First-principles data

Fe2Ni9As (space group P4/mmm), at 5 GPa; LDA+SOC; net magnetization 0.80 μB per atom
trigonal Ta2ReS4Se2 (space group P3m1); LDA (VWN); net magnetization 0.02 μB per atom
BaNiSe$_{2}$O$_{8}$ (space group R-3); LDA; net magnetization 0.17 μB per atom
CrFe$_{3}$ (space group Pm-3n); PBEsol+SOC (remark: doubtful); net magnetization 1.37 μB per atom
SrCoPdO$_{6}$ (space group P-31m), [0001] axis strained uniaxially by -1%; PBEsol (remark: doubtful: two programs disagree under PBEsol); net magnetization 0.22 μB per atom
Sr$_{2}$NiO$_{3}$F (space group P4/nmm); PBEsol; net magnetization 0.14 μB per atom
Fe$_{4}$Co$_{8}$SiGe$_{3}$ (space group Pm-3m); PBEsol; net magnetization 1.31 μB per atom
ZrMnGe (space group I4/mmm), +2.25% strain along the [001] axis, no transverse cell relaxation; LDA; net magnetization 0.47 μB per atom